DFT results

Compound, System, Method, Remark, Eb = (E_slab + n E_atom − E_cluster/slab)/n [eV]
Mn_3 on clean monoclinic HfO2(-111), "lowest-energy structure found, unreacted with the surface", r2SCAN+rVV10, this method missed its lab check, 1.94
Ir_2 cluster on the bare buckled-dimer Si(100) surface in its p(2×2) cell, "lowest-energy motif found, surface reactions not excluded", HSE06+D3(BJ)//r2SCAN+rVV10, "the same calculation in r2SCAN+rVV10 missed its lab check; may include a change of the surface itself; an atom lies within the surface; it reacts with the surface, and a lower structure may well be missing; the program warned about an electronic state", 6.49